Calculated properties

We ran evGW0@r2SCAN on GaAl2As3 in I-4m2 (under an applied pressure of 1 GPa) and found that its calculated smallest direct gap is 2.148 eV.